Crystal	Space group	System	Functional	Remark	Result
Ru3IrS8	R-3	-	revTPSS	-	density of states within about 0.4 eV of the Fermi level 0.353 states/eV per atom
Sn2GaIn9	P4/mmm, tetragonal	neutral Sn vacancy defect (Vac_Sn), supercell size: 24 atoms, reference: pure elements	vdW-DF-cx	doubtful: it includes the strain energy of another functional's geometry	formation energy 0.45 eV
BiHf9Si5	C2/m, monoclinic	two solute atoms far from each other	OFR2	doubtful: it includes the strain energy of another functional's geometry	interaction energy of the pair (negative for attraction) -0.121 eV
Fe10Si	C2/m, monoclinic	(100) facet, 14.9 Å thick film	r2SCAN meta-GGA	-	density of states within about 0.2 eV of the Fermi level 0.604 states/eV per atom; spin polarisation near the Fermi level -40.78 %; largest spin moment on one atom 3.163 μB
PbCdP2	I-42d, tetragonal	-	MS-PBEl	-	formation energy 0.12 eV/atom
Ni13Ti3	P-6m2, hexagonal	-	r2SCAN meta-GGA	doubtful	shear modulus (Hill average) 91.41 GPa; Young's modulus (Hill average) 239.5 GPa; elastic constant C11 348.2 GPa; elastic constant C12 154.3 GPa; elastic constant C13 125.5 GPa; elastic constant C33 383.5 GPa
Co2NbScSb2	Pmn21, orthorhombic	(110) facet, 11.3 Å thick film	r2SCAN meta-GGA	-	electron affinity 3.73 eV
ReSc6O12	R-3, rhombohedral	neutral O vacancy defect (Vac_O) (4-fold site), 38-atom host supercell	DFT (PBEsol)	-	net spin moment of the cell 4 μB; largest spin moment on one atom 1.225 μB
TiHfSb	P4/nmm, tetragonal	neutral Hf vacancy defect (Vac_Hf), 24-atom host supercell	v2-sregTM	-	density of states within about 0.4 eV of the Fermi level 0.734 states/eV per atom
SnSi3CGe3	Pmm2, orthorhombic	P-on-C substitution (P_C), 1-in-4 replacement	DFT-LDA	doubtful: it includes the strain energy of another functional's geometry	substitution energy -2.04 eV
chalcopyrite zinc tin arsenide	-	Ag-on-Zn substitution (Ag_Zn), 1-in-8 replacement	r2SCAN meta-GGA	-	substitution energy 1.42 eV
Ti2PBi	P63/mmc, hexagonal	neutral P-on-Bi antisite defect (P_Bi), 32-atom host supercell	r2SCAN meta-GGA	-	density of states within about 0.4 eV of the Fermi level 0.542 states/eV per atom
ZrHfSc6Mg4	I4/mmm, tetragonal	-	DFT (PBEsol)	-	volume 22.8 Å³/atom
boron monoselenide (BSe)	R3m, rhombohedral	two-dimensional (2D) nanosheet, number of layers: 2	r2SCAN+D3(BJ)	-	electron affinity 3.00 eV
NbTa4Hf3C8	Cm, monoclinic	neutral Hf vacancy defect (Vac_Hf) (site 3 of 3), 48-atom host supercell	HSE06 hybrid DFT	-	density of states within about 0.4 eV of the Fermi level 0.204 states/eV per atom
Zn2Hg3Se2Te3	Cm, monoclinic	(010) facet, 8.7 Å thick film	HSE06 hybrid DFT	-	ionization potential 5.64 eV
CrGe2F6	P-1	-	DD-r2SCANH	-	theoretical widest gap near the Fermi level 4.889 eV; theoretical gap between filled and empty levels 4.889 eV; largest spin moment on one atom 3.386 μB
ZnPt3Ca2Si4	P-4m2, tetragonal	neutral Zn-on-Si antisite defect (Zn_Si) (site 3 of 3), 40-atom host supercell	r2SCAN meta-GGA	-	density of states within about 0.4 eV of the Fermi level 0.361 states/eV per atom
Ni3PdSr2As4	P-4m2, tetragonal	-	HSE06 hybrid DFT	-	density of states within about 0.4 eV of the Fermi level 0.433 states/eV per atom
In3TiZr4	I4/mmm, tetragonal	-	r2SCAN meta-GGA	-	formation energy -0.33 eV/atom
Sn3Ca4GeN8	R-3m, rhombohedral	-	HSE06 hybrid DFT	-	theoretical widest gap near the Fermi level 2.558 eV; theoretical gap between filled and empty levels 2.558 eV
InNaK2P2	C2/c, monoclinic	neutral K vacancy defect (Vac_K), supercell size: 24 atoms, reference: pure elements	HSE06 hybrid DFT	doubtful: it includes the strain energy of another functional's geometry	formation energy 2.06 eV
TaPtZn2	P4mm	-	HSE03+SOC	-	theoretical band gap 0.00 eV
MgCd2Te3	Cc	(010) surface, 6.9 Å film	HSE06 hybrid DFT	-	surface energy 0.31 J/m2